First-principles data

formula & space group & system & method & remark & result \\
\hline
YIrSi & Pnma & r2SCAN structure, axes b < a < c & r²SCAN + Boltzmann transport with a constant relaxation time & this method missed its lab check on Hall coefficients for a constant mean free path; the mean Hall coefficient's sign depends on the scattering that is assumed & ordinary Hall coefficient R_0 at 295 K in a weak field parallel to a (negative for electron-like carriers) 2.89 ×10⁻¹⁰ m³/C; ordinary R_H (B ∥ b, B → 0, 295 K) 1.64 ×10⁻¹⁰ m³/C; normal Hall coefficient at 295 K in a weak magnetic field parallel to c (negative for n-type conduction) -3.17 ×10⁻¹⁰ m³/C; orientation-averaged normal Hall coefficient at 295 K (low field, negative for n-type conduction) 0.452 ×10⁻¹⁰ m³/C \\
Ag & Fm-3m & r2SCAN structure & HSE06 + Boltzmann transport with a constant mean free path & the same calculation in r2SCAN missed its lab check & low-field Hall coefficient R_0 at T = 295 K -0.695 ×10⁻¹⁰ m³/C \\
trigonal tantalum heminitride & P-31m & r2SCAN-relaxed structure & HSE06 + Boltzmann transport with a constant relaxation time & the same calculation in r2SCAN missed its lab check on Hall coefficients for a constant mean free path; so anisotropic that a polycrystal's value can lie far from the mean & ordinary Hall coefficient R_0 at 295 K in a weak field parallel to a (negative for electron-like carriers) -2.03 ×10⁻¹⁰ m³/C; normal Hall coefficient at 295 K in a weak magnetic field parallel to c (negative for n-type conduction) 1.11 ×10⁻¹⁰ m³/C; orientation-averaged normal Hall coefficient at 295 K (low field, negative for n-type conduction) -0.981 ×10⁻¹⁰ m³/C \\
hexagonal CaZn5 & P6/mmm & r2SCAN-relaxed structure & HSE06 + Boltzmann transport with a constant relaxation time & the same calculation in r2SCAN missed its lab check on Hall coefficients for a constant mean free path & ordinary Hall coefficient R_0 at 295 K in a weak field parallel to a (negative for electron-like carriers) 0.798 ×10⁻¹⁰ m³/C; normal Hall coefficient at 295 K in a weak magnetic field parallel to c (negative for n-type conduction) 1.15 ×10⁻¹⁰ m³/C; orientation-averaged normal Hall coefficient at 295 K (low field, negative for n-type conduction) 0.915 ×10⁻¹⁰ m³/C \\